Substitutional F on the O site (FO) in rutile stannic oxide (space group P42/mnm) (charge +1, atom: Sn with 5 O at 2.01 to 2.06 Å and 1 F at 2.21 Å, 2.2 Å from the defect) was studied in HSE06 ΔSCF on r2SCAN geometries (remark: such values missed their lab check, which had only other elements), where its Sn 3d core-electron binding energy shift (ΔCEBE) relative to the pristine lattice equals 0.76 eV.

Within PBEsol ΔSCF on r2SCAN geometries, a Sn–N defect pair (Sn_Hf–N_i) in monoclinic hafnia (space group P21/c) (charge -1, on the O site with 3 Hf at 2.04 to 2.14 Å, atom: Sn with 1 N at 2.06 Å and 6 O at 2.07 to 2.29 Å, part of the defect) (remark: such values missed their lab check, which had only other elements) is found to have a Sn 3d core-level binding energy shift relative to substitutional Sn on the Hf site in charge state 0 of -0.39 eV.

Within HSE06 ΔSCF on r2SCAN geometries, a Sn–Zn defect pair (SnGa–ZnGa) in monoclinic IGZO (space group P2/m) (Ga and Zn ordered in rows, charge 0, atom: Sn with 5 O at 1.96 to 2.07 Å, part of the defect) (remark: such values missed their lab check, which had only other elements) is found to have a Sn 3d core-level binding energy shift relative to substitutional Sn on the Ga site in charge state +1 of -0.57 eV.

Within r2SCAN ΔSCF, a H–H defect pair (H_i–H_i) in α-stannous oxide (space group P4/nmm) (charge 0, atom: Sn with 4 O at 2.20 Å, 2.3 Å from the defect) (remark: such values missed their lab check, which had only other elements) is found to have a Sn 3d core-electron binding energy shift (ΔCEBE) relative to the pristine lattice of -0.13 eV, an initial-state Sn 3d binding-energy shift with respect to the pristine crystal of -0.20 eV and a final-state relaxation contribution to the Sn 3d BE shift from the perfect-lattice value of 0.07 eV.

B on Ge's site next to Sn on Ge's site in diamond-cubic Ge (space group Fd-3m) (at the measured lattice, charge -1, atom: Sn with 1 B at 2.30 Å and 3 Ge at 2.61 Å, part of the defect) was studied in HSE06 ΔSCF on r2SCAN geometries (remark: such values missed their lab check, which had only other elements; one k-point can split like atoms by about 0.3 eV), where its Sn 3d core-level binding energy shift relative to substitutional Sn on the Ge site in charge state 0 equals -0.29 eV.

Within HSE06 ΔSCF on r2SCAN geometries, a Ge–Sn defect pair (GeSi–SnSi) in diamond cubic silicon (space group Fd-3m) (charge 0, atom: Sn with 3 Si at 2.53 Å and 1 Ge at 2.57 Å, part of the defect) (remark: such values missed their lab check, which had only other elements; one k-point can split like atoms by about 0.3 eV) is found to have a Sn 3d core-level binding energy shift relative to substitutional Sn on the Si site in charge state 0 of 0.00 eV.